[r2SCAN meta-GGA] Ti3Ir in Immm: bulk modulus B = 169 GPa
[PET-OMat-S (machine-learned potential)] Ni2Cu4Al9 in P-3m1: lowest zone-center optical phonon frequency (negative if imaginary) = 67.94 cm⁻¹
[B3LYP] Mg2SnO4 in I-42d: computed energy band gap = 4.17 eV
[LDA (VWN)] ZrTa2Fe3 in P4/mmm, ε_biax = +2.4% in the (001) plane: DOS near EF (about ±0.2 eV) = 0.863 states/eV per atom, electron spin polarization in an energy window around EF = 60.36 %, largest atomic spin magnetic moment = 0.846 μ_B
[MACE-MPA-0 (machine-learned potential)] CaMgZr2O6 in Pmn21: lowest zone-center optical phonon frequency (negative if imaginary) = -108.6 cm⁻¹
[r2SCAN meta-GGA] In4Al3Sb4As3 in Imm2: density = 4.991 g/cm^3, mean nearest-neighbour distance = 2.656 Å, unit-cell edge length a = 4.383 Å, lattice parameter b = 4.396 Å, lattice constant c = 43.24 Å, average distance from the In site to its 4 nearest neighbors = 2.711 Å
[DFT (PBEsol)] Co2C in Pbcn: E_f = 0.03 eV/atom; vs measured: Co2C (Pnnm): formation enthalpy = 16.8 kJ/mol (298 K)
[SCAN] BaGe2Te3 in P-3m1, lattice parameters set to BaSn2Te3 values: computed lowest direct bandgap = 1.156 eV
[TM] Pt2CuAl in Pmmm: E_f = -0.67 eV/atom
[DFT (PBEsol)] NaSc2BiO6 in R3: static dielectric constant κ = 15.2
[HSE06 hybrid DFT] Sn2ZrPbO6 in P4mm, at 5 GPa: volumetric change = -3.157 %
[HSE06 hybrid DFT] Mn2Al3Ga3 in C222, +2.4% biaxial strain in (001), no Poisson relaxation: DOS near EF (about ±0.2 eV) = 0.356 states/eV per atom, electron spin polarization in an energy window around EF = -13.31 %, largest atomic spin magnetic moment = 4.195 μ_B
[DFT (PBEsol)] RuPtAg2Al4 in P4mm: density = 8.728 g/cm^3, mean nearest-neighbour distance = 2.634 Å, unit-cell edge length a = 3.106 Å, lattice constant c = 12.22 Å, average distance from the Ru site to its 8 nearest neighbors = 2.577 Å
[DFT (PBEsol)] PtAlIn in P4/nmm, +0.75% uniaxial strain parallel to [100]: average volume per atom = 19.3 Å³ per atom
[vdW-DF] Cs2PtTe2 in Immm: effective mass of electrons = 0.59 m_e
[r2SCAN meta-GGA] Ti4TaC5 in I4/m: average volume per atom = 10.3 Å³ per atom